1. V4Cr3 in Cm: MS-PBEl (remark: doubtful: it includes the strain energy of another functional's geometry) formation energy from the elements 0.00 eV per atom
2. Pb3SnSSe3 in Amm2, point defect S_Sn×, relative to the pure elements, supercell of 32 atoms: DFT (PBEsol) formation enthalpy 2.24 eV
3. NiB in I41/amd, (110) surface, 5.2 Å film: DFT-LDA density of electronic states g(E) within roughly 0.2 eV on either side of the Fermi level 0.455 states/eV per atom
4. Sc2RuCo in P4/mmm, (1 1 0)-oriented surface, film 11.1 angstroms in thickness: optB86b-vdW (remark: doubtful: it includes the strain energy of another functional's geometry) surface energy γ 2.13 J m-2
5. Y4SnTe4 in C2/m, (0 1 0)-oriented surface, film 4.3 angstroms in thickness: HSE06 hybrid DFT (remark: doubtful: it includes the strain energy of another functional's geometry) surface energy γ 0.64 J m-2
6. V4Pd in Fmmm, (010) surface, 8.5 Å film: HSE06 hybrid DFT computed energy gap 0.00 eV
7. InAl7P3As5 in Cm, point defect V_P× (next to 2 Al and 2 In), relative to the pure elements, supercell of 48 atoms: HSE06 hybrid DFT (remark: doubtful: it includes the strain energy of another functional's geometry) formation enthalpy 3.59 eV
8. 2H-YCuO2 in P63/mmc, Ge substituting for Cu, 1 in 8: SevenNet-l3i5 (machine-learned potential) energy of substitution 0.13 eV